compound, symmetry, theory, remark, result
TiVN, P3m1, PET-OMat-S (machine-learned potential), -, lowest optical phonon at the zone centre (negative if imaginary) 191.9 cm⁻¹
RbNaMgO2, C2/c, SevenNet-l3i5 (machine-learned potential), -, lowest optical phonon at the zone centre (negative if imaginary) 56.96 cm⁻¹
Cu8As, I4/mmm, MACE-MPA-0 (machine-learned potential), -, lowest optical phonon at the zone centre (negative if imaginary) 107.3 cm⁻¹
RuCuAl3, I4mm, DFT (PBEsol), -, lowest optical phonon at the zone centre (negative if imaginary) 139.3 cm⁻¹
Pd2CuAl3, P4/mmm, PET-MAD-S 1.6 (machine-learned potential), -, lowest optical phonon at the zone centre (negative if imaginary) 94.23 cm⁻¹
Ba2ZnSn, P21/m, DFT (PBEsol), -, lowest optical phonon at the zone centre (negative if imaginary) 34.81 cm⁻¹
Fe3CoNi3, R3m, MACE-MPA-0 (machine-learned potential), -, lowest optical phonon at the zone centre (negative if imaginary) 54.41 cm⁻¹
Na3LuCl6, R-3, DFT (PBEsol), -, lowest optical phonon at the zone centre (negative if imaginary) 73.25 cm⁻¹; mean electronic relative permittivity 2.712; long-wavelength refractive index (mean over directions) 1.647; birefringence (extraordinary less ordinary index) 0.040
Cu8Sb, I4/mmm, DFT (PBEsol), -, lowest optical phonon at the zone centre (negative if imaginary) 104.3 cm⁻¹
Zr4FeCu3, P4/mmm, DFT (r2SCAN), doubtful, lowest optical phonon at the zone centre (negative if imaginary) 50.89 cm⁻¹
SrZnO2, R-3m, vdW-DF-cx, -, lowest optical phonon at the zone centre (negative if imaginary) 116.4 cm⁻¹
LaZnAsN, R3m, DFT (PBEsol), -, lowest optical phonon at the zone centre (negative if imaginary) 85.45 cm⁻¹
Zr2Pt2AlBi, I-42d, PET-OMat-S+D3(BJ) (machine-learned potential), -, lowest optical phonon at the zone centre (negative if imaginary) 85.82 cm⁻¹
PtPdAgB, R3m, PET-OMAD-S (machine-learned potential), -, lowest optical phonon at the zone centre (negative if imaginary) 69.19 cm⁻¹
Pt2GeSn, Pmmn, SevenNet-l3i5 (machine-learned potential), -, lowest optical phonon at the zone centre (negative if imaginary) 40.34 cm⁻¹
SrCuRhSb2, P4/nmm, DFT (PBEsol), -, lowest optical phonon at the zone centre (negative if imaginary) 19.25 cm⁻¹